Calculated properties

Task: estimate the TASK on r2SCAN geometries result for 4H-SiC (P63mc) with Ga on 1.56% of the Si sites (7.6×10²⁰ cm⁻³) (periodic array of neutral dopants, site beside 4 C (hexagonal), at the undoped r2SCAN lattice, site symmetry 3m, no spin-orbit coupling) (remark: not checked against measurements; another form is close in energy, and other methods may prefer it).
Answer: E_VBM − EF of the pure host at equal hole concentration with a homogeneous compensating background charge 0.138 eV

Task: estimate the transition-state theory on rev-vdW-DF2//r2SCAN+rVV10 result for the reaction Ru(EtCp)2 → C14H17Ru* + H* (by C-H scission; Ru(EtCp)2 = bis(ethylcyclopentadienyl)ruthenium) at a full inhibitor layer of pyrrole (bound by pyrrole → C4H4N* + ½ H2; 4.0 per nm²), less one molecule per cell, on bare Cu(111) (1.48 nm² cell, gas at 10 Pa) (remark: not checked against measurements; with estimated vibrations).
Answer: kB T² d ln k/dT for the reaction from the adsorbed state at 250 °C 1.56 eV, log10 of the rate constant from the adsorbed state in s⁻¹ at 250 °C -1.1, common logarithm of the rate coefficient for the reverse process (per second) at 250 °C 10.5 and log10 of the reactive sticking coefficient at 250 °C -11.2

Q: What does r2SCAN on r2SCAN+rVV10 geometries give for a surface Mo atom (bonded to O and 10 Mo, and to O of the adsorbate; 1.1 Å below the adsorbate-free surface's top heavy atom) beside the adsorbed product of the step H2O → OH* + H* (H2O dissociates at a bond to H) on Mo(110), with half a layer of O in threefold hollows (2×1) (coverage 0.89 per nm²) (remark: the product may have lower forms)?
A: The ground-state QTAIM charge of Mo is 0.55 e and the Bader charge on Mo in the core-hole state, including the charge of the hole is 0.11 e.

Task: estimate the r2SCAN on r2SCAN+rVV10 geometries result for intact adsorbed AlMe2(OiPr) on a-Si₃N₄ surface at coverages of 4.3 nm⁻² for NH₂ and 4.3 nm⁻² for NH (coverage 0.86 per nm²) (remark: one small patch, and a learned potential made the glass; the surface is metastable, as it has a lower form).
Answer: ΔE_vac relative to the adsorbate-free surface 0.70 eV

Task: estimate the r2SCAN result for an In atom (bonded to 5 O; 3.91 Å from the defect) at interstitial H (charge -1; as H on metal; nearest metals Zn at 1.8 Å, In at 1.9 Å, In at 2.8 Å, Ga at 2.8 Å and In at 3.1 Å) in low-density a-InGaZnO₄ model with ρ = 5.24 g·cm⁻³ (remark: not checked against measurements; a learned potential made the glass; usually not the lowest form at this charge; without the cell's charged background, about 0.2 eV higher per unit of positive charge; with the core hole its sign may differ).
Answer: initial-state contribution to the In 1s binding energy shift from the average over In atoms in the defect-free film 0.00 eV and In 1s BE shift (initial state only, same atom, defective minus pristine) 0.11 eV

Q: What does rev-vdW-DF2 give for H in place of one Si atom 0.3 Å below the Ni/Si-terminated NiSi(111) surface (axes b < a < c, H sits at the side of the vacancy, whose formation is included) (remark: this method missed its lab check on pure metals)?
A: The substitution energy (H taken from gaseous ½ H2, Si returned to solid Si) is 1.00 eV and the segregation energy E_seg with respect to the same type of site at a depth of 4.9 Å (negative if this site is favoured) is -0.67 eV.

Q: What does PBEsol + non-self-consistent spin-orbit coupling on rescaled r2SCAN geometries give for an unsupported nanowire of diameter 0.58 nm with its axis along [010], made of IrSi in No. 62 (6 atoms per repeat, as Ir3Si3) (remark: its moments gain little, and may vanish with more k-points; run without spin, though it may be magnetic)?
A: The g(EF), electronic density of states per atom at the Fermi level is 1.06 states/(eV atom).

Q: What does ωB97M-V//ωB97X-D3(BJ) give for the gas-phase dissociative electron attachment e⁻ + GaMe2(NHtBu) → GaMe2⁻ + NHtBu (remark: not checked against measurements)?
A: The thermochemical reaction threshold ΔE(0 K) is 2.72 eV.

Q: What does r2SCAN-D4//ωB97X-D3(BJ) give for gaseous PtBr(CO) (name: bromo(carbonyl)platinum) (remark: not checked against measurements)?
A: The vertical ionization potential is 9.69 eV, the adiabatic IE is 9.55 eV and the VDE of the anion is 3.78 eV.

Task: estimate the r2SCAN result for an O atom (bonded to 4 In at 2.13 to 2.40 Å) in amorphous phase of In-Ga-Zn-O with 2:1:1 cation stoichiometry (defect-free, quenched sample 7) (remark: such values missed their lab check; a learned potential made the glass).
Answer: oxygen-17 quadrupolar coupling C_Q 1.16 MHz and asymmetry ηQ of the quadrupole coupling tensor 0.60

Q: What does HSE06 give for a C substitutional on N paired with an interstitial H atom in sinoite (Si₂N₂O) (charge -1, spin 1/2, about C1 symmetry, nucleus: Si with 1 O at 1.64 Å, 2 N at 1.73 to 1.74 Å and 1 C at 1.77 Å, 2.21 Å from the atom with the most spin) (remark: this charge is never the stable one)?
A: The net spin within the atom's Voronoi cell is 0.002 electrons and the PAW-sphere s spin population of the atom is 0.001 electrons.

Q: What does r2SCAN+rVV10 give for perovskite BaSnO3 (stress-free, space group Pm-3m) (remark: not checked against measurements)?
A: The avg. bond distance for Ba is 2.914 angstrom, the CN_eff(Ba) is 12.0, the avg. bond distance for Sn is 2.060 angstrom and the CN_eff(Sn) is 6.

Task: estimate the r2SCAN-D4/SMD//B3LYP-D4 with no outer waters result for the aqueous conversion of [In(HPO4)(H2O)5]⁺ (octahedral, singlet, ligand bound by 1 phosphoryl O, protonated at phosphoryl O) to [In(HPO4)(H2O)6]⁺ (pentagonal bipyramidal, singlet, ligand bound by 1 phosphoryl O, protonated at phosphoryl O) (balanced by liquid water; ligand, in any protonation state: phosphate) (remark: not checked against measurements).
Answer: Gibbs energy change under standard-state conditions at 25 °C 19.4 kJ/mol

Task: estimate the rev-vdW-DF2 result for Ta(NH₃)Cl₂(ads) → Ta(NH₃)Cl(ads) + Cl(ads) on ε-TaN(101̄1) (N termination) (remark: this method puts whole depositions too far uphill).
Answer: ΔEr (each adsorbed species calculated separately) -0.34 eV

Q: What does B2GP-PLYP-D3(BJ)//ωB97X-D3(BJ) give for the gas-phase DI channel e⁻ + CF₃CF₂CHF₂ → 2e⁻ + CF₃CF₂CHF⁺ + F (parent molecule: 1,1,1,2,2,3,3-heptafluoropropane) (remark: this method's mean absolute error is over its lab check's limit)?
A: The thermochemical reaction threshold ΔE(0 K) is 14.46 eV.

Task: estimate the PBE0-D3(BJ)//ωB97X-D3(BJ) result for the splitting of a free IrF₃ molecule into neutral IrF₂ and F fragments (remark: not checked against measurements).
Answer: energy required to break the bond at T = 0 K 3.08 eV